Formula & Case & Theory & Remark & Calculated transition-state bandgap of the thin slab with surface states [eV] \\
\hline
OH-terminated SiO2(101) (α-cristobalite, single silanols, 4.9 OH nm⁻²) & etch step (*O)3Sn(OH) + HCl(g) → (*O)3SnCl + H2O(g) (HCl replacing OH; Sn in place of the reacting Si atom), simulation box with 1.63 nm² in-plane area & HSE06-D3(BJ)//r2SCAN+rVV10 & the saddle covers only a later part of the step & 5.62 \\